Computed values

CaCd2P2 (space group No. 164), Sn substituting for P (Sn_P), site fraction 1/12 | PBE+D3(BJ) (remark: doubtful: it includes the strain energy of another functional's geometry) | substitution energy E_sub 1.70 eV
Ba2ZrTiO6 (space group No. 225), Rb substituting for Ba (Rb_Ba), site fraction 1/8 | DFT (PBEsol) (remark: doubtful: it includes the strain energy of another functional's geometry) | substitution energy E_sub 4.48 eV
Hf3TaSe7Te (space group P3m1), Re substituting for Ta, 1 in 4 | PET-OMat-S (machine-learned potential) (remark: doubtful: it includes the strain energy of another functional's geometry) | substitution energy E_sub 1.50 eV
WS2, Br substituting for S (Br_S) in a sheet, site fraction 1/24 | PET-OMAD-S (machine-learned potential) | substitution energy E_sub 1.26 eV
L10 ZnPd (space group P4/mmm), Pt substituting for Pd, 1 in 16 | PET-OMAD-S (machine-learned potential) | substitution energy E_sub -0.01 eV
CdZn5S3Te3 (space group No. 156), As substituting for Te (As_Te) (next to 1 Cd and 3 Zn), site fraction 1/9 | AM05 (remark: doubtful: it includes the strain energy of another functional's geometry) | substitution energy E_sub 0.53 eV
BaSrF2Cl2 (space group No. 74), Se substituting for Cl (Se_Cl) (9-fold site), site fraction 1/8 | PBE+D3 (remark: doubtful: it includes the strain energy of another functional's geometry) | substitution energy E_sub 3.50 eV
TiTaC2 (space group No. 166), N substituting for C (N_C), site fraction 1/14 | r2SCAN meta-GGA | substitution energy E_sub -1.37 eV
AlBNP (space group No. 156), Ga substituting for Al (Ga_Al), site fraction 1/9 | DFT-LDA (remark: doubtful: it includes the strain energy of another functional's geometry) | substitution energy E_sub 1.62 eV
rhombohedral Ca3SiO5 (space group R3m), S substituting for O (site 1 of 9), 1 in 15 | DFT (PBEsol) | substitution energy E_sub 3.33 eV
CaPbS2 (space group No. 166), Cu substituting for Ca (Cu_Ca), site fraction 1/7 | PW91 (remark: doubtful: it includes the strain energy of another functional's geometry) | substitution energy E_sub 5.57 eV
gamma-Si3N4 (space group No. 227), Al substituting for Si (Al_Si) (6-fold site), site fraction 1/12 | MACE-MPA-0+D3(BJ) (machine-learned potential) | substitution energy E_sub -0.32 eV
TaSi4C5 (space group P3m1), N substituting for C (site 3 of 5), 1 in 20 | DFT (PBEsol) | substitution energy E_sub -1.86 eV
Li2AgAl (space group F-43m), Pb substituting for Al, 1 in 8 | PET-MAD-S 1.6 (machine-learned potential) | substitution energy E_sub -0.20 eV
Li2TaNbO6 (space group No. 146), W substituting for Nb (W_Nb), site fraction 1/4 | DFT-LDA (remark: doubtful: it includes the strain energy of another functional's geometry) | substitution energy E_sub 2.50 eV
GeSi4C (space group P3m1), Al substituting for Ge, 1 in 4 | DFT-LDA (remark: doubtful: it includes the strain energy of another functional's geometry) | substitution energy E_sub 0.05 eV
In5AlP6 (space group No. 6), As substituting for P (As_P) (site 3 of 6), site fraction 1/12 | PBE+D4 (remark: doubtful: it includes the strain energy of another functional's geometry) | substitution energy E_sub 0.13 eV
MoSeTe (space group No. 186), Sb substituting for Se (Sb_Se), biaxial ε_∥ = +1% on (0001), doping level 1/8 | rVV10 (remark: doubtful: it includes the strain energy of another functional's geometry) | substitution energy E_sub 1.98 eV
diamond cubic Si (space group No. 227), substitutional P dopant (P_Si), site fraction 1/32 | DFT (PBE) | substitution energy E_sub 0.24 eV
ordered Ta0.5Nb0.5N (space group No. 187), Bi substituting for Nb (Bi_Nb) (site 1 of 2), site fraction 1/12 | DFT (PBEsol) | substitution energy E_sub 6.93 eV
Cs2Na2TeS (space group No. 99), Sb substituting for S (Sb_S), site fraction 1/4 | PBE+D3(BJ) (remark: doubtful: it includes the strain energy of another functional's geometry) | substitution energy E_sub 2.88 eV
PdZnAl4 (space group No. 23), In substituting for Zn (In_Zn), biaxial ε_∥ = -1.2% on (100), doping level 1/4 | PET-OMAD-S (machine-learned potential) | substitution energy E_sub 1.21 eV
InGaS3 (space group No. 1), Sn substituting for In (Sn_In) (4-fold site), site fraction 1/6 | vdW-DF-C09 (remark: doubtful: it includes the strain energy of another functional's geometry) | substitution energy E_sub 1.49 eV
CsGaRe2O6 (space group No. 123), Sb substituting for Re (Sb_Re), site fraction 1/6 | DFT (PBE) (remark: doubtful: it includes the strain energy of another functional's geometry) | substitution energy E_sub -0.44 eV
KIF4 (space group No. 69), S substituting for I (S_I), site fraction 1/4 | DFT-LDA | substitution energy E_sub 0.97 eV
SiO2 (space group No. 1), N substituting for O (N_O) (site 1 of 8), site fraction 1/16 | DFT-LDA (remark: doubtful: it includes the strain energy of another functional's geometry) | substitution energy E_sub 5.20 eV
TiSiO4 (space group No. 216), Al substituting for Si (Al_Si), site fraction 1/4 | PET-OMat-S+D3(BJ) (machine-learned potential) | substitution energy E_sub 2.21 eV
antifluorite Rb2Te, Se substituting for Te (Se_Te), site fraction 1/8 | SevenNet-0 (machine-learned potential) | substitution energy E_sub 0.01 eV
ordered Cd0.125Zn0.875S (space group No. 156), Ag substituting for Cd (Ag_Cd), site fraction 1/4 | r2SCAN+D3(BJ)-ATM (remark: doubtful: it includes the strain energy of another functional's geometry) | substitution energy E_sub 1.91 eV
ordered Mg0.75Zn0.25S (space group No. 221), Ag substituting for Zn (Ag_Zn), site fraction 1/4 | r2SCAN meta-GGA (remark: doubtful: it includes the strain energy of another functional's geometry) | substitution energy E_sub 1.52 eV
Pb2SnTiO6 (space group No. 99), Ta substituting for Sn (Ta_Sn), site fraction 1/4 | DFT (PBEsol) | substitution energy E_sub -3.39 eV
ordered W0.25Mo0.75S2 (space group No. 187), O substituting for S (O_S) (site 1 of 4), site fraction 1/24 | rVV10 | substitution energy E_sub -1.30 eV